{"compound": "amorphous InGaZnO4 with a low mass density of 5.53 g cm⁻³", "system": "96 O atoms, defect-free, quenched sample 7", "method": "r2SCAN with semicore states", "remark": "such values missed their lab check; a learned potential made the glass", "all-site mean magnitude of C_Q (e²qQ/h) for ¹⁷O [MHz]": 3.81, "average absolute ¹⁷O NQCC (C_Q) across the 53 sites bonded to 3 metal cations [MHz]": 4.81, "average absolute ¹⁷O NQCC (C_Q) across the 42 sites bonded to 4 metal cations [MHz]": 2.53}